{"compound": "rock-salt HfN", "space_group": "Fm-3m", "method": "DFT (PBEsol)", "density [g/cm³]": 14.01, "mean distance to the nearest neighbour [Å]": 2.251, "lattice constant a [Å]": 4.502, "mean distance from the Hf site to its 6 nearest neighbours [Å]": 2.251, "experiment": "density = 13.9 g/cm³ (cubic), a = 4.526 Å (cubic)"}
{"compound": "Cs2ScLuS4", "space_group": "#164", "method": "r2SCAN+D3(BJ)-ATM", "computed smallest direct gap [eV]": 2.845}